Computed values

orthorhombic Be2CdSe3 (Fdd2), (010) slab, t_film = 5.8 Å by DFT-r2SCAN => ionization potential 5.90 eV
Cs3Rb2I5 (C2/m), (100) surface, 15.3 Å film by DFT-PBEsol => ionization potential 4.77 eV
Cs3RbK2Sb2 (P3m1), (11-20) surface, 12.3 Å film by DFT-PBEsol => ionization potential 2.38 eV
rhombohedral ZnTe (zinc telluride) (R-3m), 2D slab, 2 monolayers by rSCAN => ionization potential 5.37 eV; vs experiment: ZnTe (F-43m): ionisation energy 5.79 eV
Y2Te3 (Fddd), (100) surface, 8.6 Å film by DFT-PBEsol => ionization potential 4.92 eV
PbF3, (001) film, about 9 Å thick, with Br for the outermost F by DFT-PBEsol => ionization potential 7.48 eV
ZrO2, (110) film, about 7 Å thick, with Se for the outermost O by DFT-r2SCAN => ionization potential 4.77 eV
orthorhombic Lu2TiO5 (Cmcm), (001) slab, t_film = 5.1 Å by DFT-r2SCAN => ionization potential 4.45 eV
FeP4 (iron tetraphosphide), film, in (110) orientation,, ca. 9 Å thick, outermost phosphorus exchanged for arsenic by DFT (LDA) => ionization potential 5.05 eV
trigonal CsScCdBr6 (P312), (11-20) slab, t_film = 3.5 Å by HISS => ionization potential 7.64 eV
monoclinic Cd2HgSe2Te (Cm), (010) slab, t_film = 11.0 Å by DFT-r2SCAN => ionization potential 5.64 eV
rhombohedral Lu2CCl2 (R-3m), 2D slab, 1 ML by DFT-r2SCAN => ionization potential 5.86 eV
AsSeCl, 2D slab by DFT (LDA) => ionization potential 6.06 eV
LaPtI, sheet by DFT (LDA) => ionization potential 5.43 eV
monoclinic Hf2TiS5Se (Cm), 2D slab, 1 ML by HSE06+D3 => ionization potential 6.52 eV
trigonal BiSF (P3m1), 2D slab, 1 ML by HSE12 (remark: doubtful) => ionization potential 7.84 eV
NiO2 (P63mc), sheet, 4 layers by r2SCAN+D3(BJ) => ionization potential 8.48 eV
InClBr2 (C2), sheet, 2 layers by rVV10 => ionization potential 7.41 eV
tetragonal Pb2SeTe (I41/amd), (100) slab, t_film = 9.4 Å by TASK => ionization potential 4.36 eV
rhombohedral MgSnO3 (magnesium metastannate) (R3c), (11-20) slab, t_film = 10.5 Å by DFT-PBEsol => ionization potential 6.83 eV
1T-vanadium dibromide, 2D slab, 1 ML by HISS (remark: not the ground state) => ionization potential 7.32 eV
PtSe2 (R-3m), sheet, 5 layers by v2-sregTM => ionization potential 5.11 eV
diamond cubic elemental tin, (311) slab, 7.9 Å thick hydrogen-passivated film by DFT-PBEsol => ionization potential 4.86 eV
orthorhombic CdS (cadmium monosulfide) (Pmmn), (010) slab, t_film = 12.7 Å by TASK => ionization potential 6.18 eV; vs experiment: CdS (phase not stated): ionisation energy 7.26 eV (photothreshold)